First-principles data

## Lu2HfC2 (space group Immm, orthorhombic)
r2SCAN meta-GGA results
mean density of states in a window of roughly ±0.4 eV centred on E_F: 0.357 states/eV per atom
largest normal-mode wavenumber at the simulation cell's Brillouin-zone center: 614.9 1/cm

## Pb2ZnSnSe4 (space group R-3m)
AM05 results
mean density of states in a window of roughly ±0.2 eV centred on E_F: 0.027 states/eV per atom